{"compound": "Al2 O3", "space_group": "R3m", "system": "(11-20) face, 7.5 Å film", "lab value": "Al2 O3 (amorphous): electron affinity 3 eV", "method": "DFT-PBEsol", "electron affinity (EA) [eV]": 3.52}
{"compound": "In3AlGaAs5", "space_group": "Cm", "system": "(010) surface, 6.3 Å film", "method": "DFT-PBEsol", "electron affinity (EA) [eV]": 4.70}
{"compound": "Mg1 O3 Zn2", "space_group": "Cmc2_1", "system": "(110) face, 9.7 Å film", "method": "DFT-r2SCAN", "electron affinity (EA) [eV]": 3.43}
{"compound": "alpha-SnO", "space_group": "P4/nmm", "system": "nanosheet, 2 layers", "lab value": "SnO (P4/nmm): electron affinity 3.8 eV (printed film about 4 nm thick, UPS)", "method": "DFT (LDA)", "electron affinity (EA) [eV]": 3.72}
{"compound": "thortveitite-type In2Ge2O7", "system": "(110) face, 16.0 Å film", "method": "HSE06@PBE", "electron affinity (EA) [eV]": 5.60}
{"compound": "wurtzite ZnSe", "space_group": "P6_3mc", "system": "(11-20) face, 4.0 Å film", "lab value": "ZnSe (F-43m): electron affinity 4.09 eV (approximate value)", "method": "HSE06@PBE", "electron affinity (EA) [eV]": 3.11}
{"compound": "As1 B1", "space_group": "P6_3/mmc", "system": "nanosheet, 3 layers", "method": "DFT-r2SCAN", "electron affinity (EA) [eV]": 4.94}
{"compound": "alpha-cristobalite SiO2", "system": "(100) face, 10.0 Å film", "lab value": "SiO2 (phase not stated): electron affinity 0.9 eV", "method": "DFT (LDA)", "electron affinity (EA) [eV]": 5.65}
{"compound": "Al1 In2 P2 Sb1", "space_group": "Imm2", "system": "(010) face, 10.7 Å film", "method": "DFT-PBE", "electron affinity (EA) [eV]": 4.14}
{"compound": "ordered W0.5Mo0.5S2", "space_group": "C2/m", "system": "nanosheet, 1 layer", "method": "PBE0@PBE", "electron affinity (EA) [eV]": 3.34}
{"compound": "Bi1 Sb1 Te3", "space_group": "R-3m", "system": "nanosheet, 1 layer", "method": "PBE+D3(BJ)", "electron affinity (EA) [eV]": 4.23}
{"compound": "3R-MoS2", "space_group": "R3m", "system": "nanosheet, 4 layers", "lab value": "MoS2 (P63/mmc): electron affinity 4 eV", "method": "HSE06@PBE", "remark": "doubtful", "electron affinity (EA) [eV]": 3.84}
{"compound": "Hf2ZrS2Se4", "space_group": "Cm", "system": "sheet, 1 layer", "method": "TPSS", "electron affinity (EA) [eV]": 5.03}
{"compound": "Sb2 Se2 Te1", "system": "neutral Va_Se in a sheet, 35-atom cell", "method": "HSE03", "electron affinity (EA) [eV]": 4.57}
{"compound": "ordered Mg0.2Cd0.8Se", "space_group": "I-4m2", "system": "(100) face, 8.6 Å film", "method": "DFT-PBEsol", "electron affinity (EA) [eV]": 4.27}
{"compound": "Hf1 Se8 Sn3", "space_group": "P2/m", "system": "nanosheet, 2 layers", "method": "PBE+D3(BJ)", "electron affinity (EA) [eV]": 5.70}
{"compound": "ordered InSe0.5S0.5", "system": "neutral Va_S in a sheet, 36-atom cell", "method": "HSE03", "electron affinity (EA) [eV]": 4.64}
{"compound": "BiYO3", "space_group": "P3m1", "system": "(11-20) surface, 7.5 Å film", "method": "DFT-PBEsol", "electron affinity (EA) [eV]": 1.79}
{"compound": "As2 K2 Pd1", "space_group": "Cmcm", "system": "(100) face, 6.6 Å film", "method": "DFT-HSE06", "electron affinity (EA) [eV]": 1.16}
{"compound": "Sn3GeSe4", "system": "sheet", "method": "revTPSS", "remark": "doubtful", "electron affinity (EA) [eV]": 3.39}
{"compound": "1T-SnSe2", "space_group": "P-3m1", "system": "sheet, 1 layer", "lab value": "SnSe2 (P-3m1): electron affinity 5.18 eV (n-type)", "method": "PBE+D3", "electron affinity (EA) [eV]": 5.20}
{"compound": "Na1 Sb1", "space_group": "P2_1/c", "system": "(001) face, 16.4 Å film", "method": "DFT-r2SCAN", "electron affinity (EA) [eV]": 2.52}
{"compound": "zincblende Si0.5Ge0.5", "system": "(110) face, 7.9 Å film, hydrogen-capped", "method": "DFT (LDA)", "electron affinity (EA) [eV]": 3.54}
{"compound": "MoSe2", "system": "sheet, under +0.5% of biaxial strain in its plane", "method": "DFT-PBE", "electron affinity (EA) [eV]": 3.72}